Relaxed structures from a DFT study of the etch step *OH + *OH → *O + H2O(g) (H2O forming from OH and a neighbouring OH; once the site has reacted with 2 HBr) on bare bixbyite In2O3(111)

They can include metastable forms, forms that only their symmetry keeps from distorting, and reference structures, such as a clean host or a free molecule. Many lattices were held, and may come from another functional. Learned potentials proposed many of the starting structures, and made any amorphous part.

A slab (2 Br, 48 In and 71 O atoms), relaxed in r2SCAN+rVV10 with the first 40 atoms held:
121
Lattice="14.3236 0 0 -7.1618 12.4046 0 0 0 22.5" pbc="T T F"
O -0.072 6.263 6
O 1.769 9.211 6
O -1.705 9.331 6
O 3.417 6.011 6.369
O -3.668 6.436 6.37
O 0.243 12.359 6.369
O 10.505 0.03 6.508
O 8.788 2.981 6.468
O 1.933 3.287 6.508
O 5.347 3.3 6.468
O 7.343 6.12 6.468
O 9.039 9.083 6.508
In -0.003 8.268 6.784
In 6.966 1.944 6.857
In 9.152 5.06 6.857
In 5.36 5.396 6.857
In -1.804 5.543 6.966
In 3.259 8.071 6.965
In -1.463 11.191 6.966
In 10.611 2.016 7.104
In 3.6 2.203 7.105
In 1.517 5.307 7.093
In 7.267 8.181 7.105
In -3.327 8.433 7.094
In 1.802 11.065 7.093
In 0.326 2.225 7.333
In -5.4 11.005 7.333
In 5.066 11.575 7.333
O 1.904 0.682 7.372
O 12.775 1.308 7.37
O 6.798 10.41 7.373
O 5.116 0.781 7.595
O 11.085 4.04 7.595
O 5.277 7.579 7.595
O -0.346 4.232 7.854
O 3.665 9.989 7.854
O -3.326 10.585 7.854
O 1.596 7.308 8.069
O -1.633 7.364 8.07
O 0.03 10.133 8.069
O 7.219 2.214 8.942
O 5.453 5.032 8.952
O 8.808 5.165 8.958
O 10.524 1.81 9.24
O 3.48 2.39 9.223
O 7.491 8.204 9.243
O 1.922 4.878 9.361
O -3.911 8.294 9.38
O 1.983 11.658 9.357
O 0.276 1.956 9.49
O -5.608 11.152 9.504
O 5.294 11.679 9.481
In 5.582 7.069 9.745
In 2.065 0.86 9.825
In 5.351 1.292 9.763
In 10.535 3.987 9.769
In 6.86 10.216 9.806
In 12.558 1.332 9.898
In 0.004 4.125 10.004
In 7.162 4.14 9.982
In -3.57 10.332 9.983
In 3.573 10.369 9.974
In 8.682 1.164 10.143
In -2.033 7.42 10.133
In 0.306 10.451 10.134
In 3.784 4.286 10.193
In 1.744 6.941 10.159
In 8.976 6.977 10.206
O -0.326 6.247 10.516
O 5.186 9.001 10.489
O 1.938 9.058 10.528
O -1.576 9.515 10.49
O -3.257 12.374 10.588
O 6.803 0.053 10.707
O 12.376 3.335 10.651
O 10.851 5.873 10.737
O 3.805 6.45 10.776
O 5.55 3.093 10.992
O 8.866 3.254 10.987
O 7.102 6.08 11.001
O 1.709 1.033 11.883
O 12.633 0.803 12.031
O 6.996 10.553 11.958
O 0.312 3.997 12.121
O -3.857 10.111 12.113
O 8.983 0.731 12.222
O 3.258 4.136 12.248
O 3.731 10.68 12.152
O 9.193 7.5 12.372
O 1.502 7.06 12.464
O 0.355 10.286 12.513
O -1.905 7.578 12.625
In 5.343 9.272 12.622
In -1.768 9.652 12.633
In -0.284 6.014 12.707
In 2.108 9.177 12.722
In 0.144 0.1 12.947
In 7.067 0.066 12.873
In -1.554 2.965 12.913
In 10.73 6.084 12.876
In -3.792 12.288 12.866
In 10.823 0.227 13.042
In 3.528 6.127 12.991
In 8.621 9.484 12.998
In 8.906 2.911 13.089
In 5.156 3.193 13.1
In 7.324 6.273 13.117
In 1.809 2.853 13.202
O 6.972 2.131 13.503
O -1.948 4.981 13.488
O 8.971 4.989 13.519
O 5.504 5.265 13.489
O 3.794 8.166 13.452
O -1.878 11.57 13.469
O 10.847 2.286 13.583
O 6.919 8.294 13.601
O 3.67 1.83 13.684
O -5.504 11.376 13.914
O 0.009 1.937 13.97
Br 1.898 5.027 15.004
Br 2.579 11.34 15.055
